We ran r2SCAN on SnGeO4 [I4_1md] (-1.5% (001) biaxial strain) and found that its me* is 0.22 m_0. We ran PBE on Ta5Ge3 [I4/mcm] (+1% biaxial strain in the (001) plane) and found that its volume per atom is 17.0 Å³/atom. We ran MACE-MPA-0 (machine-learned potential) on intermetallic AlWCo4 [F-43m] and found that its bulk elastic modulus is 215 GPa. We ran PBE+D3 on Ge3Si3N8 [P-6] (+1.5% (0001) biaxial strain) and found that its me* is 0.39 m_0. We ran MACE-MPA-0 (machine-learned potential) on the vanadium tantalum oxide VTaO4 [Cmmm] (under 5 GPa) and found that its volume per atom is 11.2 Å³/atom. When the gallium scandium oxide GaScO3 [Cm] is calculated with PBE, the mean first-shell distance ⟨R⟩ for the Sc site is 2.061 Å. When orthorhombic ruthenium diboride (-2.4% strain along [100], no Poisson relaxation) is calculated with PBEsol, the lowest zone-center optical phonon frequency (negative if imaginary) is 145.1 cm-1. When the indium gallium aluminum antimonide In3Ga2AlSb6 [P3m1] (ordered P3m1 structure with 12% unlike-atom pairs) is calculated with PBE (remark: doubtful: it includes the strain energy of another functional's geometry), the total energy with respect to the P3m1 configuration with 0% unlike-atom pairs is 0.376 meV/atom. We ran PBEsol on alpha-cobalt(II) sulfate and found that its magnetic moment is 0.50 μB per atom. We ran r²SCAN+rVV10 on Ge2OF2 [C2/m] and found that its cell parameter a is 8.625 Å, its c-axis length is 4.755 Å, its ρ is 4.277 g/cm^3, its conventional unit-cell parameter β is 100.5 degrees and its minimum first-shell distance around Ge is 1.893 Å. We ran PBEsol on CsBrF [I4/mmm] ((001)-plane biaxial strain: +1.5%, cell clamped out of plane) and found that its computed bandgap is 2.60 eV. When the lead chromium silicide PbCrSi [C2] is calculated with PBEsol, the average DOS within approximately ±0.2 eV of the Fermi level is 0.753 states/eV per atom, the degree of spin polarisation around EF is 13.89 % and the largest single-site spin moment (m_max) is 2.127 Bohr magnetons. When the barium titanium lead oxide Ba2TiPbO6 [Fm-3m] is calculated with PBEsol+U, the me* is 0.39 m_0. When NiAs-type titanium monoantimonide [P6_3/mmc] is calculated with LDA, the average DOS within approximately ±0.2 eV of the Fermi level is 0.891 states/eV per atom and the mean magnitude of the group velocity on the Fermi surface is 2.533 10⁵ m/s. We ran PBE+D3(BJ) on indium monoselenide [P6_3/mmc] (starting from the wurtzite structure) and found that its average DOS within approximately ±0.2 eV of the Fermi level is 0.504 states/eV per atom, its mean magnitude of the group velocity on the Fermi surface is 6.042 10⁵ m/s, its elastic stiffness constant C11 is 35.28 GPa, its elastic stiffness constant C12 is 51.39 GPa, its elastic stiffness constant C13 is 23.32 GPa and its elastic stiffness constant C33 is 103.5 GPa. We ran PBEsol on the hafnium tantalum carbide HfTa2C3 [I4/mmm] and found that its average DOS within approximately ±0.2 eV of the Fermi level is 0.292 states/eV per atom. We ran PBE+U on Eu5Au2Bi [I4/mcm] and found that its largest single-site spin moment (m_max) is 6.810 Bohr magnetons. We ran PBEsol on intermetallic NbAlCoNi [Pmmm] (keeping the NbRuCoNi lattice) and found that its computed bandgap is 0.00 eV. We ran revPBE on the scandium yttrium aluminum nitride Sc2YAlN4 [C2/m] and found that its computed bandgap is 0.43 eV. We ran PBE on InAlSb2 [P-4m2] (+3% shear strain between [001] and [110]) and found that its lowest zone-center optical phonon frequency (negative if imaginary) is 49.90 cm-1. We ran CHGNet 0.3.0 (machine-learned potential) on matlockite (PbFCl) [P4/nmm] (-2.25% biaxial strain in the (001) plane) and found that its lowest zone-center optical phonon frequency (negative if imaginary) is 49.10 cm-1. We ran PBE on the indium gallium aluminum nitride In2Ga5AlN8 [Cm] (+1.5% (100) biaxial strain) and found that its hole effective mass (harmonic mean over directions) is 0.378 m_0, its strain energy per atom is 5.627 meV/atom and its average in-plane stress (tensile positive) is 4.606 GPa. When the europium indium oxide Eu3InO [Pm-3m] is calculated with SevenNet-0 (machine-learned potential), the volume per atom is 25.8 Å³/atom. We ran PET-OMAD-S (machine-learned potential) on Ga4PAs2Sb [R3m] and found that its volume per atom is 23.4 Å³/atom.